First-principles data

crystal	space group	system	theory	remark	surface formation energy [J m-2]
(11-20)-oriented trigonal Al2CuNi3Hf2 surface	P3m1	8.2 Å thick layer	PET-OMat-S (machine-learned potential)	-	1.96
(11-20)-oriented hexagonal AuYSi surface	P63mc	4.3 Å thick layer	r2SCAN+D3(BJ)-ATM+SOC	doubtful	1.61
MgAuZn2	I-4m2	(100) surface, 10.1 Å film	PET-MAD-S 1.6 (machine-learned potential)	-	1.00
(100)-oriented monoclinic InSc2Y3N6 surface	C2/m	5.0 Å thick layer	r2SCAN+D3(BJ)	-	3.20
(110)-oriented tetragonal In2PBi surface	I-42d	6.7 Å thick layer	LDA	-	0.58
AuCuIn4	P4/mmm	(101) surface, 11.1 Å film	PBEsol	-	0.75
(11-20)-oriented hexagonal AuSrAs surface	P-6m2	11.0 Å thick layer	r2SCAN+rVV10	doubtful: it includes the strain energy of another functional's geometry	0.96
(10-10)-oriented hexagonal SnRh2Ba surface	P63/mmc	3.9 Å thick layer	r2SCAN+SOC	doubtful: it includes the strain energy of another functional's geometry	1.23
(100)-oriented tetragonal Al5Co2Ta surface	I4/mmm	3.9 Å thick layer	PBEsol+SOC	doubtful: it includes the strain energy of another functional's geometry	2.34
BaMgS2	Pnma	(100) surface, 14.3 Å film	r2SCAN	-	0.69
ZrPbO4	I41/a	(110) surface, 7.4 Å film	PBEsol	-	1.04
(110)-oriented tetragonal Zr2N surface	I41/amd	7.9 Å thick layer	HSE06	doubtful: it includes the strain energy of another functional's geometry	2.49
(11-20)-oriented hexagonal Lu2O2Se surface	P63/mmc	7.4 Å thick layer	HSE06	-	1.03
CaMgAu2	R-3m	(11-20) surface, 4.7 Å film	r2SCAN	-	0.83
(11-20)-oriented trigonal Nb2CN surface	P3m1	7.7 Å thick layer	HSE06	doubtful: it includes the strain energy of another functional's geometry	2.74
(001)-oriented tetragonal MnCu4Se4 surface	I-42m	11.1 Å thick layer	r2SCAN	-	0.65
(10-10)-oriented hexagonal Al3CuIr2Hf3 surface	P-62m	6.2 Å thick layer	PET-OMat-S (machine-learned potential)	-	2.02
(11-20)-oriented rhombohedral Ga3Ag3Mg surface	R-3m	8.3 Å thick layer	PET-OMAD-S (machine-learned potential)	-	0.87
Ca4LaSe5	I4/mmm	(110) surface, 8.9 Å film	HISS	doubtful: it includes the strain energy of another functional's geometry	0.45
(110)-oriented cubic MnCrNb2 surface	Fm-3m	6.5 Å thick layer	PET-OMat-S (machine-learned potential)	-	2.44
PdAuAg	C2	(100) surface, 9.2 Å film	r2SCAN	-	1.13
MgTlO6I	P312	(11-20) surface, 5.2 Å film	SevenNet-0 (machine-learned potential)	-	0.80
(010)-oriented monoclinic NbHf2VC4 surface	C2/m	7.9 Å thick layer	HSEsol	doubtful: it includes the strain energy of another functional's geometry	3.52
(110)-oriented tetragonal Al4GaN5 surface	I4/m	13.7 Å thick layer	PBEsol	-	2.31
(010)-oriented orthorhombic PdCs2S2 surface	Immm	11.0 Å thick layer	HSE06	-	0.47
(010)-oriented monoclinic RbFrO4 surface	C2/m	6.4 Å thick layer	PBEsol	-	0.24
MgCu2Zn4	R-3m	(0001) surface, 12.4 Å film	PBEsol+D3(BJ)	doubtful: it includes the strain energy of another functional's geometry	1.95
(110)-oriented cubic Zn2ZrSc surface	Fm-3m	4.7 Å thick layer	r2SCAN	-	1.46
(001)-oriented tetragonal ZnAgHf surface	P4/nmm	10.7 Å thick layer	MS0	doubtful: it includes the strain energy of another functional's geometry	2.51
MgHfBi	P4/nmm	(100) surface, 10.8 Å film	PBEsol	-	1.18
(100)-oriented tetragonal PtCo3 surface	I4/mmm	5.4 Å thick layer	r2SCAN	doubtful: it includes the strain energy of another functional's geometry	2.22
HfPdNiAl	P-3m1	(11-20) surface, 10.4 Å film	HISS	doubtful: it includes the strain energy of another functional's geometry	2.10